Calculations on AuCl3 (space group P2_1/c) with r²SCAN+D3(BJ) yield a CBM effective mass of 1.99 mₑ.